Calculated properties

With r²SCAN, we obtain for an O atom (bonded to 3 In and 1 Zn; 2.58 Å from the defect) at an O vacancy (charge +2; the missing O was bonded to 3 In; nearest metals In at 2.2 Å, In at 2.3 Å, In at 2.6 Å, Ga at 3.3 Å and Zn at 3.7 Å) in a-InGaZnO4 at a low density of 4.75 g/cm³ (remark: not checked against measurements; a learned potential made the glass; includes a lasting rearrangement of the glass; without the cell's charged background, about 0.2 eV higher per unit of positive charge; with the core hole its sign may differ) an initial-state O 1s binding-energy shift (relative to its element's mean in the defect-free film) of 1.29 eV and an initial-state O 1s binding-energy shift (relative to the same atom without the defect) of 0.72 eV.

Calculations on an O atom (bonded to 3 Ga; 3.87 Å from the defect) at interstitial H (charge +1; as a hydroxyl; nearest metals Ga at 2.5 Å, Ga at 2.6 Å, Ga at 2.6 Å, Ga at 3.2 Å and Ga at 3.3 Å) in am-Ga2O3 with r²SCAN (remark: not checked against measurements; a learned potential made the glass; without the cell's charged background, about 0.2 eV higher per unit of positive charge; with the core hole its sign may differ) yield an initial-state O 1s binding-energy shift (relative to its element's mean in the defect-free film) of 0.52 eV and an initial-state O 1s binding-energy shift (relative to the same atom without the defect) of 0.19 eV.